Calculated properties

With MS2, we obtain for 3C-carborundum(110) surface [#216] (10.9 Å film, hydrogen-capped) a conduction band minimum below the vacuum level of 3.2 eV.
With HSE, we obtain for gallium(III) antimonide-I(110) surface (17.3 Å film) a conduction band minimum below the vacuum level of 3.7 eV. In experiments on it, the electron affinity is 4.06 eV (single crystal, (110) face, photoelectric threshold minus gap).